formula	space group	system	functional	remark	result
Ge at the Σ5 (310)[001] symmetric tilt grain boundary in fcc Rh	-	one solute atom per 0.91 nm²	RPBE	only its sign in r2SCAN was checked against measurements	effect of solute on work of separation, per solute atom, Rice-Wang (positive = cohesion-enhancing, negative = embrittling), ground-state solute site on either fracture surface -0.84 eV
RuF3 adsorbate on the Al/Ru-terminated RuAl(110) facet	-	-	detailed balance with unit sticking on RPBE//rev-vdW-DF2	the same calculation in rev-vdW-DF2 missed its lab check on binding energies	log10(k_des/s⁻¹) at 200 °C -22.9; log10(k_des/s⁻¹) at 300 °C -15.6; log10(k_des/s⁻¹) at 400 °C -10.5
V_O near the a-Al2O3/a-SiO2 interface	-	3.2 Å into the amorphous Al2O3 from interface 2, at a site bonded to 3 Al, Fermi level at the VBM of amorphous Al2O3, against O2 molecules	DFT-HSE06	one site in one model; not converged with the cell's size; not checked against measurements	E^f (q = +1) 3.06 eV
reaction Al(N(CH3)2)(EtCp)* → Al(EtCp)* + N(CH3)2* on Al-terminated NiAl(100)	-	-	harmonic transition-state theory on RPBE//rev-vdW-DF2	an adsorbate's ring lies on the surface, and has nearly left its metal	log10 of the rate constant of the forward reaction in s⁻¹ at 200 °C 2.7; log10 of the rate constant of the forward reaction in s⁻¹ at 300 °C 4.6; log10 of the rate constant of the forward reaction in s⁻¹ at 400 °C 5.9; common logarithm of the rate constant of the back reaction in s⁻¹ per site, at 300 °C and unit coverages 4.4
Si(001)/SiO2/Al2O3 stack	-	Si dangling bond (backed by two Si and one O) (charge 0; spin moment 1 μB; 0.6 Å into the Si from the Si/SiO2 interface at the channel's upper face; nearest its centre are Si at 0.0 Å, O at 1.6 Å and Si at 2.3 Å) in a stack	PBEsol on HSE06 geometries	atoms' shifts narrowly missed their lab check; one small model of the interface	initial-state Si 2p BE with the defect minus that without it, for one atom 0.0 Å from the defect center 0.13 eV; initial-state O 1s BE with the defect minus that without it, for one atom 1.6 Å from the defect center 0.11 eV; defect-induced Si 2p core-level binding energy shift (initial-state approximation, mean of 2 atoms at 2.3 Å from the defect centre) 0.06 eV; initial-state Si 2p BE with the defect minus that without it, for one atom 3.2 Å from the defect center 0.04 eV; initial-state O 1s BE with the defect minus that without it, for one atom 3.5 Å from the defect center 0.01 eV; defect-induced Si 2p core-level binding energy shift (initial-state approximation, mean of 2 atoms at 3.7 Å from the defect centre) 0.01 eV
N on O's site in amorphous Ga-Zn oxide (Ga:Zn = 5:1)	-	at an O site originally bonded to Ga at 1.84 Å, Ga at 1.86 Å, Ga at 2.01 Å, Fermi level at the conduction band minimum, against ½N2 and ½O2	HISS	a learned potential made the glass; not checked against measurements, and a related check on crystals missed; one site in one model; may include the glass's own relaxation; includes a lasting rearrangement of the glass	defect formation energy E^f[X^q] for q = +1 7.07 eV
bare Al(111)	-	band of the Al-Cl stretch of Cl bonded to Al and Mo (2 modes per cell) at the reacting site after the step MoCl5 → MoCl4* + Cl*, 1.1 nm² cell	rev-vdW-DF2	not checked against measurements; the product may have lower forms	IIR per cell (E ⊥ surface) 4.8 km/mol
monoclinic HfO2	P21/c	In on Hf's site next to a vacancy of O, charge -3, on the O site with 3 Hf at 2.04 to 2.14 Å, atom: Hf with 6 O at 2.12 to 2.26 Å, 2.0 Å from the defect	r2SCAN ΔSCF	such values missed their lab check, which had only other elements; the frozen core may make Hf's shifts 10 to 20% too large	binding-energy shift of the Hf 4f photoemission peak from its position in the defect-free material -2.17 eV; initial-state contribution to the Hf 4f core-level shift relative to the perfect crystal -1.18 eV; final-state contribution to the Hf 4f core-level shift relative to the perfect crystal -0.99 eV